Calculated properties

DFT (r2SCAN) gives Hf2 O8 Ti1 V1 (Pmmn, #59) a net magnetic moment μ of 0.08 μB per atom. DFT (PBEsol) gives NiAl2S4 (C2/m) (remark: not the ground state; doubtful) a volume of 15.8 Å³/atom. r2SCAN+D3(BJ) predicts that Li1 O1 Tl1 (P63mc, #186) has a CBM effective mass of 0.28 mₑ. As measured, unstrained SnS2 (CdI2 type, P-3m1) has a refractive index of 2.72 (single crystal, at 2100 nm, in the basal plane, 300 K, reflectivity). DD-r2SCANH gives 4H-tin(IV) sulfide (uniaxially strained by +2% along [11-20], zero transverse strain) an energy at which optical absorption first reaches 10 per micrometre of 3.434 eV, an optical reflectance for 589 nm light of 20.82 %, an optical constant n at 589 nm of 2.678, an imaginary part of the refractive index at 589 nm of 0.000, an optical constant n at 193 nm of 3.251 and an imaginary part of the refractive index at 193 nm of 1.639. hybrid DFT (HSE06) gives Ge2 N1 Zr6 (P-31m, #162) (biaxially strained by -1% in the (11-20) plane) a DOS near E_F (about ±0.2 eV) of 0.504 states/eV per atom, an elastic strain energy of 0.458 meV/atom and a half-trace of the in-plane stress tensor (compression negative) of -1.005 GPa. DFT (PBEsol) gives Ba2PtNiSe6 (Fm-3m) a DOS near E_F (about ±0.2 eV) of 0.900 states/eV per atom. DFT (PBEsol) gives Au4 Sb4 Sr1 (I4/m, #87) a lowest zone-center optical phonon frequency (negative if imaginary) of -26.41 cm^-1. DFT (PBEsol) predicts that Cu1 Er1 Ge1 (P63/mmc, #194) has a net magnetic moment μ of 0.89 μB per atom. MEAM (force field) predicts that V3Co (Pm-3n) (+2% uniaxial strain along [110]) has a volume of 13.0 Å³/atom. hybrid DFT (HSE06) predicts that B1 Ga1 In3 P5 (R3m, #160) (keeping the In3GaBAs5 lattice) has a calculated VBM–CBM gap of 0.41 eV. HSE06@PBE gives BaPbSn2O6 (Amm2) (-1% biaxial strain in the (001) plane) a calculated direct band gap of 2.913 eV. N12 predicts that Ag1 Cu1 In2 S4 (I-42m, #121) has a hole effective mass m_h* harmonically averaged over directions of 0.256 mₑ, a G_H of 23.12 GPa, a VRH-averaged elastic modulus E of 62.11 GPa, a c11 of 85.40 GPa and a c12 of 59.89 GPa. MACE-MPA-0 (machine-learned potential) predicts that SrCd2YTe4 (Imma) (Imma order with 62% unlike pairs) has a polycrystalline shear wave velocity of 1.639 km/s and a Debye temperature (elastic) of 172.1 K. PET-OMat-S (machine-learned potential) gives Ge2 Pd2 Se1 Te1 (P21, #4) a bulk modulus of 91 GPa. DFT (PBEsol) predicts that Al3 Cd2 V1 Zn1 (C2/m, #12) has a lowest zone-center optical phonon frequency (negative if imaginary) of 28.22 cm^-1. DFT (r2SCAN) predicts that Al3 Cu1 Sc2 (P3m1, #156) has a DOS near E_F (about ±0.2 eV) of 0.542 states/eV per atom, a G_H of 61.61 GPa, a VRH-averaged elastic modulus E of 148.4 GPa, a c11 of 201.4 GPa, a c12 of 52.83 GPa and a c13 of 54.77 GPa.